Computed values

Crystal, Space group, System, Method, Result
PdPtRhTa, "I-4m2, No. 119", -, r2SCAN+SOC, DOS within ~0.2 eV of E_F 0.563 states/eV per atom; mean magnitude of the group velocity on the Fermi surface 3.976 10⁵ m/s
Co2MnPb3, "Cmmm, No. 65", fixed MnCo2Sn3 cell, PBEsol, DOS within ~0.2 eV of E_F 0.727 states/eV per atom; spin polarization near E_F -11.94 %; maximum atom-resolved spin moment 2.666 μB
AlCr2Mn3, "P4/mmm, No. 123", +1.5% (001) biaxial strain, revTPSS, DOS within ~0.2 eV of E_F 0.623 states/eV per atom; E_strain 7.446 meV/atom; mean in-plane stress σ_∥ (positive = tensile) 7.588 GPa
Hf2ZrAl3, Cmmm, on the lattice of Hf2ZrIn3, r²SCAN, DOS within ~0.2 eV of E_F 0.695 states/eV per atom
HfMo3, "P4/mmm, No. 123", -, LDA (VWN), DOS within ~0.2 eV of E_F 0.735 states/eV per atom; mean magnitude of the group velocity on the Fermi surface 6.134 10⁵ m/s
C4Mo2SiTi, "P3m1, No. 156", -, LDA, DOS within ~0.2 eV of E_F 0.259 states/eV per atom
AsGa5N2P2, "R3m, No. 160", fixed Al5N2P2As cell, optB88-vdW, DOS within ~0.2 eV of E_F 0.057 states/eV per atom
IrMn3Sc2, "R-3m, No. 166", -, mBEEF, DOS within ~0.2 eV of E_F 0.706 states/eV per atom; spin polarization near E_F 2.97 %; maximum atom-resolved spin moment 1.698 μB